DFT results

We ran vdW-DF2 on Ti substituting for Mn (site 1 of 2) in Mn3Co4Si (I4/mmm) (1 in 12) (remark: doubtful: it includes the strain energy of another functional's geometry) and found that its energy of substitution is -1.1 eV.
We ran PET-OMat-S (machine-learned potential) on the Al_Si defect in SnSiO4 (Cmmm) (1 in 4) and found that its energy of substitution is 0.5 eV.
When the Br_Cl defect (2-fold site) in ICl (Cm) (1 in 16) is calculated with vdW-DF-cx (remark: doubtful: it includes the strain energy of another functional's geometry), the energy of substitution is 0.0 eV.
When the Sn_Ga defect (site 3 of 6) in Ga6PAs5 (Pm) (1 in 12) is calculated with DFT-LDA (remark: doubtful: it includes the strain energy of another functional's geometry), the energy of substitution is 1.4 eV.